{"formula": "an interstitial N2 molecule in amorphous In-Ga-Zn oxide (In:Ga:Zn = 1:4:1)", "case": "mean over sites beside voids, Fermi level at the conduction band minimum, against N2 gas", "xc": "HISS", "remark": "a learned potential made the glass; not checked against measurements; without dispersion", "formation energy at charge 0 [eV]": 1.32}
{"formula": "molecular N2 trapped interstitially in an amorphous In/Ga/Zn oxide, In:Ga:Zn = 5:1:6", "case": "site: beside a void, species at charge 0: N2 molecule, metal bonds: none for one N and Zn at 2.46 Å for the other, Fermi level: CBM, reference: N2 gas", "xc": "HSE06", "remark": "a learned potential made the glass; not checked against measurements; without dispersion; one site in one model; includes a lasting rearrangement of the glass", "formation energy at charge 0 [eV]": 1.47}
{"formula": "interstitial O in amorphous In-Ga-Zn-O with an In:Ga:Zn atomic ratio of 2:3:1", "case": "site geometry at q = 0: peroxide, O(1)–Ga 1.93, 1.96 Å, O(2)–Ga 2.00, 2.07 Å, EF = EC, ½O2 reference", "xc": "r2SCAN", "remark": "a learned potential made the glass; not checked against measurements, and a related check on crystals missed; one site in one model; includes a lasting rearrangement of the glass", "formation energy at charge -2 [eV]": -0.55}
{"formula": "O-site F in amorphous Ga-Zn mixed oxide ([Ga]:[Zn] = 5:1)", "case": "O site originally coordinated by three Ga at 1.83, 1.86 and 1.93 Å, Fermi level at the CBM, relative to ½F2 and ½O2", "xc": "HSE06 (relaxed in HSE06)", "remark": "a learned potential made the glass; not checked against measurements; one site in one model", "formation energy at charge +1 [eV]": 0.68}
{"formula": "CH3N(CH2)NH2(ads) on Rh(111)", "xc": "optB88-vdW//rev-vdW-DF2", "remark": "the same calculation in rev-vdW-DF2 missed its lab check", "formation energy (gas-phase references: CH4, NH3, H2) [eV]": 1.94}
{"formula": "AlCl3F(ads) on Al3Ta(110) with Al termination", "xc": "rev-vdW-DF2", "remark": "this method missed its lab check", "E_f (vs. Al(s), HCl(g), HF(g), H2(g)) [eV]": -7.16}
{"formula": "chlorine incorporated in place of oxygen in an amorphous oxide of In, Ga and Zn in the atomic ratio 2:1:2", "case": "O site, original bond lengths Ga–O 1.94 Å, Zn–O 1.98 and 1.99 Å, In–O 2.22 Å, EF at the CBM, referenced to ½Cl2 and ½O2", "xc": "DD-PBE0", "remark": "a learned potential made the glass; not checked against measurements; one site in one model; includes a lasting rearrangement of the glass", "formation energy at charge -1 [eV]": 3.44}
{"formula": "CH3C(CH3)OH adsorbed on Ru(0001)", "xc": "rev-vdW-DF2", "remark": "this method missed its lab check", "formation energy (gas-phase references: CH4, H2O, H2) [eV]": 1.70}
{"formula": "CHCC adsorbed on Si-terminated NbSi2(10-12)", "xc": "rev-vdW-DF2", "remark": "this method missed its lab check; the surface itself rearranges", "formation energy w.r.t. CH4(g) + H2(g) [eV]": 3.55}
{"formula": "self-trapped holes (a peroxide at charge +2) in amorphous Ga-Zn oxide (Ga:Zn = 1:1)", "case": "on atoms within a few Å of an O site at the top of the valence band, originally bonded to Ga at 1.81 Å, Zn at 1.88 Å, Zn at 1.96 Å, Fermi level at the conduction band minimum, against the perfect film", "xc": "DD-PBE0", "remark": "a learned potential made the glass; not checked against measurements, and a related check on crystals missed; one site in one model; includes a lasting rearrangement of the glass", "formation energy at charge +2 [eV]": 5.71}
{"formula": "CH3C(O)2CHC(CH3)O adsorbed on Ni(111)", "xc": "r²SCAN+rVV10//rev-vdW-DF2", "remark": "the same calculation in rev-vdW-DF2 missed its lab check; some starts fell apart, so it may be short-lived", "formation energy (gas-phase references: CH4, H2O, H2) [eV]": 5.01}
{"formula": "Mo2N(001) slab (β phase, Mo/N termination) with Mo(NH2)(PF3)2 adsorbed", "xc": "r²SCAN+rVV10//rev-vdW-DF2", "remark": "the same calculation in rev-vdW-DF2 missed its lab check; some starts fell apart, so it may be short-lived", "E_f [Mo(s)/HF(g)/PH3(g)/NH3(g)/H2(g) references] [eV]": -6.49}
{"formula": "SiFN(CH3)2/C54-TiSi2(111) (Si-terminated)", "xc": "rev-vdW-DF2", "remark": "this method missed its lab check", "E_form relative to CH4, NH3, SiH4, HF and H2 gases [eV]": -0.40}
{"formula": "CHCC adsorbed on Al/Sc-terminated Al3Sc(111)", "xc": "RPBE//rev-vdW-DF2", "remark": "the same calculation in rev-vdW-DF2 missed its lab check", "formation energy w.r.t. CH4(g) + H2(g) [eV]": 5.11}
{"formula": "oxygen vacancy near the a-Al2O3/a-InGaZnO4 interface", "case": "at a depth of 1.5 Å in amorphous InGaZnO4 from interface 1, with 1 Ga and 2 In nearest neighbors, EF = E_VBM of a-InGaZnO4, relative to molecular O2", "xc": "r2SCAN", "remark": "one site in one model; a nearby site is lower; a lower state of another sort isn't counted; a lower structure may be missing; not checked against measurements", "formation energy of the defect with charge q = +2 [eV]": 0.16}
{"formula": "two H trapped at one O vacancy in amorphous In–Ga–Zn–O with an In:Ga:Zn cation ratio of 1:2:1", "case": "average over sites, Fermi energy at the conduction band bottom, with respect to ½O2 and ½H2", "xc": "HSE06", "remark": "a learned potential made the glass; not checked against measurements", "formation energy at charge +2 [eV]": 2.70, "formation energy at charge 0 [eV]": 3.75}
{"formula": "CCCC adsorbed on Al-terminated RuAl(100)", "xc": "optB88-vdW//rev-vdW-DF2", "remark": "the same calculation in rev-vdW-DF2 missed its lab check", "formation energy w.r.t. CH4(g) + H2(g) [eV]": 7.68}
{"formula": "an O vacancy near the interface of amorphous Al2O3 on amorphous InGa3Zn2O8", "case": "4.9 Å into the amorphous InGa3Zn2O8 from interface 1, at a site bonded to 1 Ga + 1 In + 1 Zn, Fermi level at the VBM of amorphous InGa3Zn2O8, against O2 molecules", "xc": "HISS", "remark": "one site in one model; a lower structure may be missing; not checked against measurements", "formation energy of the defect with charge q = +2 [eV]": -2.81}
{"formula": "a-In-Zn-O (In:Zn = 1:3) containing an F_i defect", "case": "site where it relaxes to a fluoride ion in charge state -1, F coordinated to two Zn atoms at 2.06 and 2.10 Å, EF at the CBM, relative to ½F2", "xc": "r2SCAN", "remark": "a learned potential made the glass; not checked against measurements; one site in one model", "formation energy at charge -1 [eV]": -2.52}
{"formula": "F on O's site in amorphous Ga-Zn oxide (Ga:Zn = 2:1)", "case": "at an O site originally bonded to Ga at 1.81 Å, Ga at 1.88 Å, Zn at 1.99 Å, Fermi level at the conduction band minimum, against ½F2 and ½O2", "xc": "HISS", "remark": "a learned potential made the glass; not checked against measurements; one site in one model", "formation energy at charge +1 [eV]": 0.52, "formation energy at charge -1 [eV]": -0.07}
{"formula": "interstitial Cl in amorphous In-Ga-Zn-O with an In:Ga:Zn atomic ratio of 1:3:6", "case": "averaged over sites, Fermi level at EC, chemical potential from ½Cl2", "xc": "HSE06 (relaxed in HSE06)", "remark": "a learned potential made the glass; not checked against measurements", "formation energy at charge -1 [eV]": -1.15}
{"formula": "molecule of O2 occupying an interstice of a low-density amorphous InGaZnO4 network (mass density 5.53 g/cm³)", "case": "site adjoining a void, optimized at q = 0 to O2 of spin multiplicity 3, one O with no M–O bond, the other with a 2.28 Å bond to Zn, εF at the CBM, chemical potential set by O2 gas", "xc": "HSE06 (relaxed in HSE06)", "remark": "a learned potential made the glass; not checked against measurements, and a related check on crystals missed; without dispersion; one site in one model", "formation energy at charge 0 [eV]": 0.57, "formation energy at charge -1 [eV]": -0.24, "formation energy at charge -2 [eV]": -0.41}
{"formula": "an interstitial O2 molecule in amorphous In-Ga-Zn oxide (In:Ga:Zn = 1:3:2)", "case": "at a site beside a void where it rests at charge 0 as a triplet O2 molecule, with O bonded to no metal, and O bonded to no metal, Fermi level at the conduction band minimum, against O2 gas", "xc": "DD-PBE0", "remark": "a learned potential made the glass; not checked against measurements, and a related check on crystals missed; without dispersion; one site in one model", "formation energy at charge 0 [eV]": 1.16, "formation energy at charge -1 [eV]": -0.39, "formation energy at charge -2 [eV]": -1.77}
{"formula": "Rh(C2H4)2Cp adsorbed on Al/Rh-terminated RhAl(110)", "xc": "r²SCAN+rVV10//rev-vdW-DF2", "remark": "the same calculation in rev-vdW-DF2 missed its lab check", "formation energy (against Rh(C2H4)2Cp(g)) [eV]": -0.95, "energy of formation from Rh(s), CH4(g) and H2(g) [eV]": 10.57}